Simulation summary

| compound | symmetry | system | method | ΔE vs. the undeformed cell [meV atom⁻¹] | stress along the uniaxial loading direction (positive for tension) [GPa] |
|---|---|---|---|---|---|
| HfTiI8 | P2, #3 | uniaxial [010] strain of -0.5% | PBE+D3(BJ) | 0.080 | -0.094 |